Simulation summary

According to HSE06, pyrochlore Sn2Bi2O7 (Fd-3m, cubic) (remark: without LO-TO splitting) has a top zone-centre optical mode of 726 1/cm.